DFT results

| Formula | Case | Functional | Remark | Result |
|---|---|---|---|---|
| bare Al(111) | ordered monolayer of the alkyne C8H6 (R-C≡CH → RCC* + ½ H2, R = phenyl), 4.84 molecules per nm², 2 per cell | BEEF-vdW on rev-vdW-DF2 geometries | this kind of calculation missed its lab check; such changes were mostly too negative; a thicker slab binds a little more weakly | work function change upon coating -0.99 eV |
| bare WC(0001), ending in W | ordered monolayer of the thiol C12H26S (R-SH → RS* + ½ H2, R = dodecyl), 5.47 molecules/nm², 2 per cell | rev-vdW-DF2 | this kind of calculation missed its lab check; such changes were mostly too negative | work function change upon coating -2.47 eV |
| uncoated rutile-phase GeO<sub>2</sub>(110) | ordered monolayer of the thiol C8H18S (R-SH → RS* + H*, R = octyl, H* on a surface anion), 4.2 molecules/nm², 3 per cell | r2SCAN+rVV10 on rev-vdW-DF2 geometries | this kind of calculation missed its lab check; sensitive to the slab's thickness; such changes were mostly too negative; not every molecule is bonded to the surface; protons moved, so the layer isn't quite the equation's product | work function change upon coating (vacuum level shift, no band bending) -1.74 eV |
| clean Au(111) | ordered monolayer of the alkyne C14H26 (R-C≡CH → RCC* + ½ H2, R = dodecyl), 4.58 molecules/nm², 1 per cell | r2SCAN+rVV10 on rev-vdW-DF2 geometries | this kind of calculation missed its lab check; such changes were mostly too negative; without the herringbone reconstruction | work function change upon coating -2.18 eV |
| clean Cu(100) | ordered monolayer of the carboxylic acid C7H5F9O2 (R-COOH → RCOO* + ½ H2, R = 1H,1H,2H,2H-perfluorohexyl), 3.16 molecules/nm², 1 per cell | optB88-vdW on rev-vdW-DF2 geometries | this kind of calculation missed its lab check; such changes were mostly too negative; noisy by about 0.05 eV | work function change upon coating 0.65 eV |
| clean W(110) | ordered monolayer of the carboxylic acid C12H24O2 (R-COOH → RCOO* + ½ H2, R = undecyl), 4.04 molecules/nm², 2 per cell | rev-vdW-DF2 | this kind of calculation missed its lab check; such changes were mostly too negative; a carboxylate has bent over, and binds through its carbon too | work function change upon coating -1.54 eV |
| bare tetragonal SrTiO3(001), TiO2-ended | ordered monolayer of the carboxylic acid C9H18O2 (R-COOH → RCOO* + H*, R = octyl, H* on a surface anion), 3.3 molecules/nm², 1 per cell | rev-vdW-DF2 | this kind of calculation missed its lab check; such changes were mostly too negative | work function change upon coating (vacuum level shift, no band bending) -0.96 eV |
| uncoated rutile-phase TiO<sub>2</sub>(110) | ordered monolayer of the sulfonic acid C4H10O3S (R-SO3H → RSO3* + H*, R = butyl, H* on a surface anion), 3.49 molecules/nm², 2 per cell | BEEF-vdW on rev-vdW-DF2 geometries | this kind of calculation missed its lab check; sensitive to the slab's thickness; such changes were mostly too negative | work function change upon coating (vacuum level shift, no band bending) -0.50 eV |
| bare AlN(10-10) | ordered monolayer of C6H6O (R-OH → RO* + H*, R = phenyl, H* on a surface anion), 2.59 molecules per nm², 2 per cell | optB88-vdW on rev-vdW-DF2 geometries | this kind of calculation missed its lab check; such changes were mostly too negative | work function change upon coating (vacuum level shift, no band bending) -0.83 eV |
| bare (100)-oriented MgO surface | ordered monolayer of the sulfonic acid C18H38O3S (R-SO3H → RSO3* + H*, R = octadecyl, H* on a surface anion), 3.25 molecules/nm², 2 per cell | rev-vdW-DF2 | this kind of calculation missed its lab check; such changes were mostly too negative | work function change upon coating (vacuum level shift, no band bending) 1.00 eV |
| clean Mo(110) | ordered monolayer of the carboxylic acid C7H5F9O2 (R-COOH → RCOO* + ½ H2, R = 1H,1H,2H,2H-perfluorohexyl), 3.58 molecules/nm², 1 per cell | optB88-vdW on rev-vdW-DF2 geometries | this kind of calculation missed its lab check; such changes were mostly too negative; noisy by about 0.05 eV; a carboxylate has bent over, and binds through its carbon too | work function change upon coating 0.87 eV |
| clean Ir(111) | ordered monolayer of the carboxylic acid C12H22O2 (R-COOH → RCOO* + ½ H2, R = undec-10-enyl), 3.93 molecules/nm², 1 per cell | r2SCAN+rVV10 on rev-vdW-DF2 geometries | this kind of calculation missed its lab check; such changes were mostly too negative | work function change upon coating -1.78 eV |
| clean Ni(111) | ordered monolayer of the carboxylic acid C13H10O2 (R-COOH → RCOO* + ½ H2, R = biphenyl-4-yl), 3.21 molecules/nm², 1 per cell | rev-vdW-DF2 | this kind of calculation missed its lab check; such changes were mostly too negative | work function change upon coating -1.28 eV |
| clean β-Ga<sub>2</sub>O<sub>3</sub>(010) slab | ordered monolayer of the phosphonic acid C4H11O3P (R-PO(OH)2 → RPO3H* + H*, R = butyl, H* on a surface anion), 1.46 molecules/nm², 1 per cell | r2SCAN+rVV10 on rev-vdW-DF2 geometries | this kind of calculation missed its lab check; such changes were mostly too negative; protons moved, so the layer isn't quite the equation's product | work function change upon coating (vacuum level shift, no band bending) -0.44 eV |
| bare Ta(110) | ordered monolayer of the sulfonic acid C18H38O3S (R-SO3H → RSO3* + ½ H2, R = octadecyl), 3.72 molecules per nm², 2 per cell | BEEF-vdW on rev-vdW-DF2 geometries | this kind of calculation missed its lab check; such changes were mostly too negative | work function change upon coating -2.65 eV |
| bare (100)-oriented TiN surface | ordered monolayer of the carboxylic acid C8H8O2 (R-COOH → RCOO* + ½ H2, R = benzyl), 3.74 molecules/nm², 1 per cell | r2SCAN+rVV10 on rev-vdW-DF2 geometries | this kind of calculation missed its lab check; such changes were mostly too negative | work function change upon coating 0.52 eV |